{"compound": "c-In2O3", "system": "Se(O) defect, total spin moment of 1 μB in the +3 charge state and 0 μB in the +2 charge state, with a metastable structure in the +3 charge state", "method": "hybrid DFT (HSE06)", "remark": "it has rearranged away from the named sites; one charge is never the lowest (negative U); such barriers missed their lab check, and real ones can be far lower", "Marcus electron-capture barrier, q = +3 [eV]": 0.98}
{"compound": "Si-I", "system": "As(Si)–Cl(i) complex, total spin moment of 1 μB in the +1 charge state and 0 μB in the 0 charge state, with a metastable structure in the 0 charge state", "method": "HISS", "remark": "one charge is never the lowest (negative U); one vibration describes it poorly; such barriers missed their lab check, and real ones can be far lower", "Marcus electron-capture barrier, q = +1 [eV]": 0.00}
{"compound": "anatase TiO2", "system": "Co(Ti) defect, spin magnetic moments of 4 and 3 μB in charge states -1 and -2, respectively", "method": "hybrid DFT (HSE06)", "remark": "the host also self-traps holes; such barriers missed their lab check, and real ones can be far lower", "ΔE_b for h⁺ capture (Marcus), initial charge state -2 [eV]": 0.60}